DFT results

Calculations on rhombohedral Hf$_{2}$Nb$_{3}$N$_{5}$ [No. 166] with PET-OMAD-S (machine-learned potential) yield a bulk modulus B$_{0}$ of 281 GPa.
With revPBE+D3(BJ), we obtain for hexagonal TeSe [No. 186] (remark: doubtful: it relaxed to a cell whose proportions differ from the given one's by over 8%) an atomic volume of 40.5 A^3/atom.